Simulation summary

[DFT-r2SCAN] NiCaO3 (space group P6322): net magnetization = 0.00 μ_B/atom
[DFT-HSE06] strontium ferrate(IV) (space group Pm-3m): V/N = 11.2 Å³ per atom
[DFT-r2SCAN] CuKRb4O3 (space group Immm): theoretical density = 3.77 g/cm³, formation energy ΔE_cp relative to the most competing phases = 39 meV/atom, atomization energy per atom = 2.90 eV per atom
[DFT-r2SCAN] SnAgLa3S7 (10-10) surface (space group P63): surface energy γ = 0.60 J m-2
[r²SCAN+rVV10] Ta3NaN4 (space group P-3m1): E_form = -1.13 eV per atom
[DFT-HSE06] KAg23GdAl7F48 (space group P1): theoretical direct gap E_g^dir = 3.31 eV
[DFT-r2SCAN] CdSiSb2 (space group I-42d): V/N = 30.3 Å³ per atom
[r²SCAN+rVV10] AuAsS2 (space group R-3), face: (1 0 1): weighted surface energy of the Wulff shape = 0.30 J m-2, largest {hkl} Wulff area fraction = 50 %, flatness of the equilibrium crystal habit = 1.23, elongation of the Wulff shape = 1, sphericity of the equilibrium crystal shape = 0.93, energy of formation of a 5 nm nanocrystal = 0.030 eV per atom
[r²SCAN+U] NiAs2O4 (space group P42/mbc): B_0 = 72 GPa
[DFT-HSE06] Rb6Al3H4F11 (space group Pmmm): theoretical electronic band gap = 4.84 eV
[DFT-HSE06] strontium metatantalate (space group Pbcn): E_form = -3.09 eV per atom
[HSEsol] NbBaKS4 (space group Pnma): theoretical direct gap E_g^dir = 2.96 eV, theoretical band gap including spin-orbit coupling = 2.96 eV, theoretical density = 3.35 g/cm³, formation energy ΔE_cp relative to the most competing phases = -9 meV/atom
[r²SCAN+rVV10] Pr2CaLi2B3ON3Te4 (space group C2): V/N = 20.9 Å³ per atom
[r²SCAN+rVV10] Hf3Te2 (space group I4/mmm): V/N = 24.8 Å³ per atom
[BEEF-vdW] Ca2Pd12AgTl (space group Cmme): E_form = -0.31 eV per atom
[DFT-r2SCAN] CaScHf2N4 (space group R-3m), (01-18) surface: work function Φ = 1.90 eV
[derived from HSE06, and from the study of doping limits (r²SCAN+rVV10, against HSE06's band edges)] ZnHg2Se3 (space group Cc): energy difference between the n-type and p-type doping limits = 1.34 eV
[DFT-r2SCAN] Fe5Al6 (space group Immm): net magnetization = 0.00 μ_B/atom
[DFT-r2SCAN] PtGaSn (space group F-43m): theoretical electronic band gap = 0.00 eV
[DFT-HSE06] PdSc15O40Se8 (space group P1): theoretical band gap including spin-orbit coupling = 2.77 eV
[DFT-r2SCAN] Ga16BiAs15 (space group P3m1), (10-10) surface: surface energy γ = 0.55 J m-2
[DFT-HSE06] ordered CaHg1.5Cd0.5O3 (space group P-3m1): theoretical electronic band gap = 2.77 eV
[DFT-r2SCAN] Al3CuP2Se2 (space group P-4m2): G = 39 GPa, Young's modulus = 102 GPa
[DFT-r2SCAN] LiNi7Mo8O32 (space group P2): theoretical electronic band gap = 0.49 eV